Relaxed structures from a DFT study of Cu substituting for Mo at the coincidence interface of tetragonal MoSi2(110) with two sheets of graphene

They can include metastable forms and reference structures, such as a clean host or a free molecule. Learned potentials proposed many of the starting structures, and made any amorphous part.

A slab (C52CuMo23Si48), relaxed in r2SCAN+rVV10 with the first 38 atoms held:
124
Lattice="9.0194 0 0 4.4882 7.8234 0 0 0 30.99" pbc="T T F"
C 7.858 0.377 9.85
C 2.656 0.578 9.848
C 1.267 0.98 9.848
C 7.508 1.781 9.849
C 9.935 2.381 9.847
C 8.547 2.784 9.845
C 5.771 3.59 9.845
C 8.198 4.189 9.836
C 6.811 4.592 9.836
C 10.623 4.79 9.837
C 9.237 5.19 9.842
C 11.661 5.792 9.847
C 5.082 1.182 9.855
C 3.694 1.58 9.854
C 6.119 2.185 9.851
C 3.344 2.985 9.873
C 1.954 3.387 9.86
C 4.384 3.991 9.859
C 4.03 5.392 9.86
C 6.461 5.994 9.852
C 5.07 6.396 9.876
C 8.884 6.595 9.87
C 7.495 6.999 9.852
C 11.312 7.197 9.853
C 9.923 7.601 9.871
C 4.717 7.801 9.863
Si 2.821 0.325 13.205
Si 7.336 0.313 13.216
Si 5.017 1.593 13.217
Si 9.534 1.587 13.218
Si 5.071 4.234 13.215
Si 9.578 4.234 13.225
Si 7.263 5.503 13.223
Si 11.767 5.507 13.202
Mo 2.789 2.919 13.265
Mo 7.305 2.905 13.273
Mo 5.035 6.819 13.263
Mo 9.533 6.828 13.267
C 4.092 0.149 6.487
C 2.704 0.551 6.487
C 6.519 0.751 6.486
C 5.13 1.152 6.487
C 8.945 1.353 6.486
C 7.557 1.754 6.486
C 2.353 1.954 6.487
C 9.984 2.356 6.486
C 4.779 2.556 6.487
C 3.391 2.958 6.487
C 7.206 3.158 6.486
C 5.818 3.56 6.486
C 9.633 3.76 6.485
C 8.244 4.161 6.485
C 3.04 4.362 6.487
C 10.671 4.763 6.486
C 5.467 4.963 6.486
C 4.078 5.365 6.487
C 7.893 5.565 6.486
C 6.505 5.967 6.486
C 10.32 6.167 6.487
C 8.931 6.569 6.487
C 12.746 6.769 6.487
C 11.358 7.17 6.487
C 6.154 7.371 6.487
C 4.765 7.772 6.487
Si 1.679 2.27 15.434
Si 6.191 2.269 15.432
Si 3.899 3.557 15.434
Si 8.409 3.554 15.436
Si 3.922 6.18 15.43
Si 8.432 6.181 15.436
Si 6.142 7.465 15.429
Si 10.652 7.466 15.434
Mo 3.92 0.958 15.471
Mo 8.432 0.954 15.474
Mo 6.165 4.867 15.476
Mo 10.676 4.868 15.472
Si 2.803 0.308 17.707
Si 7.314 0.307 17.716
Si 5.04 1.604 17.707
Si 9.549 1.604 17.716
Mo 2.787 2.915 17.715
Mo 7.299 2.912 17.717
Si 5.047 4.221 17.716
Si 9.558 4.221 17.72
Si 7.284 5.514 17.717
Si 11.793 5.515 17.719
Mo 5.032 6.823 17.717
Mo 9.544 6.821 17.714
Mo 3.921 0.956 19.953
Mo 8.431 0.956 19.978
Si 1.668 2.265 19.974
Si 6.189 2.269 19.963
Si 3.907 3.562 19.974
Si 8.415 3.558 19.984
Mo 6.166 4.867 19.978
Mo 10.675 4.868 19.989
Si 3.917 6.177 19.984
Si 8.424 6.174 19.974
Si 6.142 7.466 19.963
Si 10.663 7.471 19.974
Si 2.799 0.306 22.165
Si 5.044 1.606 22.165
Mo 2.797 2.897 22.223
Mo 7.274 2.898 22.239
Mo 5.057 6.838 22.239
Mo 9.534 6.839 22.223
Si 7.321 0.309 22.267
Si 9.541 1.603 22.267
Si 5.052 4.227 22.267
Si 9.565 4.224 22.268
Si 7.279 5.508 22.267
Si 11.786 5.511 22.268
Cu 3.921 0.956 24.182
Mo 8.431 0.956 24.413
Mo 6.165 4.868 24.413
Mo 10.675 4.867 24.4
Si 1.671 2.297 24.514
Si 6.199 2.275 24.53
Si 8.391 3.545 24.547
Si 3.878 3.575 24.514
Si 3.94 6.191 24.547
Si 8.453 6.16 24.514
Si 10.66 7.438 24.514
Si 6.132 7.46 24.53

A slab (C52Mo24Si48), relaxed in r2SCAN+rVV10 with the first 38 atoms held:
124
Lattice="9.0194 0 0 4.4882 7.8234 0 0 0 30.99" pbc="T T F"
C 7.858 0.377 9.85
C 2.656 0.578 9.848
C 1.267 0.98 9.848
C 7.508 1.781 9.849
C 9.935 2.381 9.847
C 8.547 2.784 9.845
C 5.771 3.59 9.845
C 8.198 4.189 9.836
C 6.811 4.592 9.836
C 10.623 4.79 9.837
C 9.237 5.19 9.842
C 11.661 5.792 9.847
C 5.082 1.182 9.855
C 3.694 1.58 9.854
C 6.119 2.185 9.851
C 3.344 2.985 9.873
C 1.954 3.387 9.86
C 4.384 3.991 9.859
C 4.03 5.392 9.86
C 6.461 5.994 9.852
C 5.07 6.396 9.876
C 8.884 6.595 9.87
C 7.495 6.999 9.852
C 11.312 7.197 9.853
C 9.923 7.601 9.871
C 4.717 7.801 9.863
Si 2.821 0.325 13.205
Si 7.336 0.313 13.216
Si 5.017 1.593 13.217
Si 9.534 1.587 13.218
Si 5.071 4.234 13.215
Si 9.578 4.234 13.225
Si 7.263 5.503 13.223
Si 11.767 5.507 13.202
Mo 2.789 2.919 13.265
Mo 7.305 2.905 13.273
Mo 5.035 6.819 13.263
Mo 9.533 6.828 13.267
C 0.239 0.008 6.485
C 4.054 0.208 6.485
C 2.665 0.61 6.485
C 6.48 0.81 6.484
C 5.092 1.212 6.485
C 8.907 1.412 6.484
C 7.519 1.813 6.484
C 2.314 2.014 6.485
C 9.945 2.415 6.484
C 4.741 2.615 6.485
C 3.353 3.017 6.486
C 7.168 3.217 6.484
C 5.779 3.619 6.484
C 9.594 3.819 6.483
C 8.206 4.221 6.484
C 3.001 4.421 6.485
C 10.632 4.822 6.484
C 5.428 5.023 6.484
C 4.04 5.424 6.486
C 7.855 5.624 6.484
C 6.466 6.026 6.485
C 10.281 6.226 6.485
C 8.893 6.628 6.485
C 12.708 6.828 6.486
C 11.319 7.229 6.485
C 6.115 7.43 6.485
Si 1.679 2.269 15.435
Si 6.189 2.268 15.436
Si 3.899 3.556 15.435
Si 8.409 3.554 15.438
Si 3.922 6.18 15.432
Si 8.431 6.182 15.437
Si 6.143 7.466 15.433
Si 10.652 7.466 15.434
Mo 3.92 0.958 15.471
Mo 8.432 0.954 15.472
Mo 6.165 4.867 15.474
Mo 10.676 4.868 15.472
Si 2.802 0.308 17.717
Si 7.312 0.308 17.717
Si 5.04 1.605 17.717
Si 9.55 1.604 17.717
Mo 2.788 2.912 17.714
Mo 7.298 2.912 17.714
Si 5.046 4.22 17.718
Si 9.556 4.22 17.718
Si 7.284 5.516 17.718
Si 11.794 5.516 17.717
Mo 5.033 6.823 17.714
Mo 9.542 6.824 17.713
Mo 3.921 0.956 19.97
Mo 8.43 0.956 19.971
Si 1.669 2.264 19.976
Si 6.179 2.264 19.976
Si 3.906 3.56 19.976
Si 8.416 3.56 19.977
Mo 6.165 4.868 19.971
Mo 10.675 4.868 19.971
Si 3.914 6.176 19.976
Si 8.423 6.176 19.976
Si 6.151 7.472 19.976
Si 10.66 7.472 19.976
Mo 2.788 2.912 22.215
Mo 7.297 2.912 22.215
Mo 5.032 6.824 22.215
Mo 9.541 6.824 22.215
Si 2.811 0.314 22.256
Si 7.321 0.314 22.256
Si 5.03 1.599 22.256
Si 9.54 1.599 22.256
Si 5.055 4.226 22.256
Si 9.565 4.226 22.256
Si 7.274 5.511 22.256
Si 11.784 5.511 22.256
Mo 3.92 0.956 24.41
Mo 8.43 0.956 24.41
Mo 6.165 4.868 24.41
Mo 10.674 4.868 24.41
Si 1.689 2.276 24.489
Si 6.199 2.276 24.489
Si 3.886 3.549 24.489
Si 8.396 3.548 24.489
Si 3.934 6.188 24.489
Si 8.443 6.188 24.489
Si 6.13 7.46 24.489
Si 10.64 7.46 24.489
